Task: estimate the DFT (PBEsol) result for Cs2Ge2BrCl5 in Cm.
Answer: formation energy -1.34 eV/atom

Task: estimate the PET-OMat-S (machine-learned potential) result for Al₃AsPSb in Imm2.
Answer: V/N 24.6 A^3/atom